At the PBEsol+D3(BJ) level, tetragonal BaSrCa$_{2}$Te$_{8}$ (P422, tetragonal) (remark: doubtful: it includes the strain energy of another functional's geometry) shows a formation energy of -1.10 eV per atom. At the RPA@r²SCAN level, 1T-SiTe2 (P-3m1) shows a formation energy of 0.04 eV per atom. According to WC, trigonal Pb$_{2}$BO$_{3}$Br (P321, trigonal) (remark: doubtful: it includes the strain energy of another functional's geometry) has a formation energy of -1.64 eV per atom. According to vdW-DF3-opt2, tetragonal Mg$_{2}$CuAlTe$_{4}$ (I-42m, tetragonal) has a formation energy of -0.57 eV per atom. At the r2SCAN meta-GGA level, tetragonal Li$_{2}$MgGeTe$_{4}$ (I-4, tetragonal) shows a formation energy of -0.74 eV per atom. According to HSE06 hybrid DFT, triclinic RuCo$_{3}$NiAg$_{3}$ (P1, triclinic) (P1 order with 47% unlike pairs) (remark: doubtful: it includes the strain energy of another functional's geometry) has a formation energy of 0.23 eV per atom. At the HSE06 hybrid DFT level, tetragonal PtCu$_{5}$ (P4/mmm, tetragonal) shows a formation energy of -0.07 eV per atom. According to SevenNet-l3i5 (machine-learned potential), Hf4Rh4Sb3As (P-43m) has a formation energy of -0.92 eV per atom. At the MACE-MPA-0 (machine-learned potential) level, trigonal Sr$_{2}$CdZnO$_{2}$Te$_{2}$ (P3m1, trigonal) shows a formation energy of -1.65 eV per atom. At the TM level, tetragonal Ti$_{2}$IrSi$_{2}$ (P4/mbm, tetragonal) shows a formation energy of -1.01 eV per atom. According to r2SCAN meta-GGA, HfTi2B4 (Immm) has a formation energy of -0.97 eV per atom. According to MS0, rhombohedral Sr$_{6}$MoW$_{3}$O$_{18}$ (R3, rhombohedral) (remark: doubtful: it includes the strain energy of another functional's geometry) has a formation energy of -2.73 eV per atom. According to r2SCAN meta-GGA, tetragonal Ti$_{2}$WCr$_{3}$ (P4/mmm, tetragonal) has a formation energy of 0.11 eV per atom. According to DFT-LDA, trigonal ZnRhF$_{6}$ (P3, trigonal) (remark: doubtful: it includes the strain energy of another functional's geometry) has a formation energy of -2.13 eV per atom. At the DFT (PBEsol) level, rhombohedral BaZn$_{2}$Si (R3m, rhombohedral) shows a formation energy of -0.20 eV per atom. According to HSE06 hybrid DFT, monoclinic InB$_{5}$N$_{3}$P$_{3}$ (Cm, monoclinic) (remark: doubtful: it includes the strain energy of another functional's geometry) has a formation energy of -0.32 eV per atom. At the DFT-LDA level, orthorhombic Mn$_{5}$B$_{6}$ (Cmmm, orthorhombic) (spins ferromagnetic) (remark: doubtful: it includes the strain energy of another functional's geometry) shows a formation energy of -0.41 eV per atom. According to optB88-vdW, Co4AgAl5 (P4/mmm) (remark: doubtful: it includes the strain energy of another functional's geometry) has a formation energy of -0.48 eV per atom. At the DFT-LDA level, cubic Be$_{6}$CdHgTe$_{8}$ (F-43m, cubic) shows a formation energy of -0.29 eV per atom. At the BLYP level, CrRh4 (I4/m) (remark: doubtful: it includes the strain energy of another functional's geometry) shows a formation energy of -0.04 eV per atom. At the DFT (PBEsol) level, orthorhombic Co$_{5}$NiSn$_{6}$ (Cmmm, orthorhombic) shows a formation energy of 0.06 eV per atom. According to r²SCAN+D3(BJ), trigonal NbW$_{2}$S$_{8}$ (P-3m1, trigonal) has a formation energy of -0.51 eV per atom. At the SevenNet-l3i5 (machine-learned potential) level, cubic Ir$_{3}$Pb$_{7}$ (Im-3m, cubic) shows a formation energy of 0.12 eV per atom. According to DFT (PBEsol), orthorhombic In$_{4}$Sb$_{3}$Se (Pmm2, orthorhombic) has a formation energy of -0.08 eV per atom. At the DFT-LDA level, tetragonal NaCu$_{2}$VS$_{4}$ (P-42m, tetragonal) (remark: doubtful: it includes the strain energy of another functional's geometry) shows a formation energy of -0.79 eV per atom. According to HSE06 hybrid DFT, monoclinic Ga$_{3}$B$_{5}$N$_{6}$Sb$_{2}$ (Pm, monoclinic) (remark: doubtful: it includes the strain energy of another functional's geometry) has a formation energy of 0.00 eV per atom. At the r²SCAN+rVV10 level, triclinic C$_{52}$H$_{46}$O$_{4}$ (P-1, triclinic) (remark: doubtful: the cell isn't fully relaxed) shows a formation energy of -0.08 eV per atom. At the HSE06 hybrid DFT level, monoclinic Mg$_{3}$Nb$_{2}$Se$_{8}$ (C2/m, monoclinic) shows a formation energy of -0.93 eV per atom. According to SOGGA, trigonal Zr$_{2}$STe$_{3}$ (P-3m1, trigonal) (remark: doubtful: it includes the strain energy of another functional's geometry) has a formation energy of -1.01 eV per atom. At the RPA@r²SCAN level, trigonal HfPdNiAl (P-3m1, trigonal) shows a formation energy of -0.70 eV per atom. According to MS1, monoclinic Pb$_{3}$Hg$_{2}$Sn$_{3}$S$_{8}$ (Cm, monoclinic) (remark: doubtful: it includes the strain energy of another functional's geometry) has a formation energy of -0.27 eV per atom. At the rVV10 level, monoclinic C$_{8}$H$_{4}$As$_{2}$ (P2$_{1}$/c, monoclinic) shows a formation energy of 0.31 eV per atom.